Computed values

## AuYO2 (R-3m)
SCAN+rVV10 results
remark: doubtful
directionally averaged hole effective mass (harmonic mean): 0.526 mₑ

## Ca2SrSb2 (P-3m1)
GGA-PBEsol results
bulk modulus: 33 GPa

## AlIrFeHf (F-43m)
HSE results
Poisson's ratio from the Hill-averaged bulk and shear moduli: 0.231
aggregate compressional wave velocity VP: 5.575 km/s
transverse wave speed cT in a polycrystalline solid: 3.298 km/s
Debye temperature from elastic constants: 445.8 K

## Co3ZrB (Pm-3m)
GAM results
calculated energy gap: 0.00 eV

## AuAg3Ca4Sb4 (Imm2)
GGA-PBEsol results
enthalpy of formation: -0.72 eV per atom

## Sn2CaTe3 (P-3m1)
HSE results
average volume per atom: 32.6 Å^3/atom

## Tl4CdP4S (R3m), at 0.5 GPa
r²SCAN results
unit cell dimension a: 4.245 Å
lattice constant c: 51.95 Å
ρ: 6.671 g cm⁻³
mean nearest-neighbour distance: 2.581 Å
distance from sulfur to the closest atom in its first coordination shell: 2.607 Å
longest S–X distance (X = first-shell neighbor): 2.608 Å

## AlGa3InN5 (R3m)
optPBE-vdW results
average volume per atom: 12.4 Å^3/atom

## Sn2GeSi (R3m), -1.5% biaxial strain in the (0001) plane
r²SCAN results
calculated energy gap: 0.26 eV

## In2MgSe2Te2 (P1)
r²SCAN results
enthalpy of formation: -0.78 eV per atom

## ordered K0.75Rb0.25I (Cmmm)
PET-MAD-S 1.6+D3(BJ) (machine-learned potential) results
average volume per atom: 44.4 Å^3/atom

## PtZr2H2 (I4/mmm)
HISS results
lowest zone-centre optic mode frequency (negative when imaginary): 110.1 cm-1

## ordered TaSi0.5Ge0.5 (Cmmm)
GGA-PBEsol results
lowest zone-centre optic mode frequency (negative when imaginary): -91.94 cm-1

## Pt3LaB (P4mm)
HSE results
near-Fermi-level density of states (DOS, window half-width ≈ 0.2 eV): 0.096 states/eV per atom

## Na3HF2 (Immm), -0.8% uniaxial strain along [001]
evGW0@r2SCAN results
calculated minimum vertical band gap: 9.727 eV

## GaIn2Na3O6 (C2/m), on the lattice of Ag3In2GaO6
GGA-PBEsol results
remark: without LO-TO splitting
highest-frequency Γ mode without LO–TO splitting: 601 cm-1

## Ga4In2PAs5 (Pmm2), -1.2% uniaxial strain along [001]
SevenNet-l3i5+D3(BJ) (machine-learned potential) results
average volume per atom: 24.1 Å^3/atom

## AgTi2 (I4/mmm), -1.5% uniaxial strain along [001]
EAM (force field) results
energy difference ΔE with respect to the unstrained lattice: 0.641 meV per atom
σ_uniaxial (tensile > 0): -0.688 GPa

## HfTiCN (Pmm2), on the lattice of TiNbCN
r2SCAN+SOC results
near-Fermi-level density of states (DOS, window half-width ≈ 0.2 eV): 0.563 states/eV per atom
⟨vF⟩: 2.910 10⁵ m/s

## AlAgZr2 (I4/mmm), on the lattice of Zr2ZnAl
TM results
near-Fermi-level density of states (DOS, window half-width ≈ 0.2 eV): 0.798 states/eV per atom
⟨vF⟩: 4.100 10⁵ m/s

## Al2In5As7 (R3m), on the lattice of In5Al2P7
CAM-B3LYP results
calculated energy gap: 3.85 eV

## PdCsBr3 (C2/m), +3% biaxial strain in the (100) plane
HSE results
calculated energy gap: 2.61 eV

## Nb3Ti3Ge2Si (P-62m)
PET-OMat-S (machine-learned potential) results
lowest zone-centre optic mode frequency (negative when imaginary): 139.8 cm-1

## lithium tetraselenophosphate (Li3PSe4) (P-43m)
SevenNet-0 (machine-learned potential) results
average volume per atom: 31.4 Å^3/atom